Simulation summary

gas-phase dissociative electron attachment e⁻ + ZrF4(OMe2) → ZrF3(OMe2)⁻ + F by PBE0-D3(BJ)//ωB97X-D3(BJ) (remark: not checked against measurements) => thermochemical threshold at 0 K 6.26 eV
a-InGaZnO (In:Ga:Zn = 3:1:2), 36 In atoms, quenched structure 6, no defects by DFT-r2SCAN (remark: not checked against measurements; a learned potential made the glass) => average initial-state In 1s binding energy shift of the 17 atoms coordinated by 5 O, relative to the average over all In atoms 0.12 eV, average initial-state In 1s binding energy shift of the 18 atoms coordinated by 6 O, relative to the average over all In atoms -0.12 eV
β-silicon nitride, Pt interstitial (Pt<sub>i</sub>), M<sub>tot</sub> = 0 μ_B at q = +2, M<sub>tot</sub> = 1 μ_B at q = +1 by DFT-HSE06 (remark: the spin is unsure) => (2+/+) thermodynamic transition level above the valence band edge 0.93 eV, (2+/+) thermodynamic transition level below the conduction band edge 4.84 eV
amorphous TiO2 with 4.1 OH per nm², (1,3-cyclohexadiene)(p-cymene)ruthenium adsorbed, 1.46 nm² cell by r²SCAN+rVV10 (remark: one patch of a glass that a learned potential made) => change in the cell's dipole moment on adsorption (positive if its positive end points outward) 0.29 e Å, zero-point energy correction to the adsorption energy 0.04 eV, harmonic adsorption entropy at 250 °C and 1 bar -205 J/(mol K)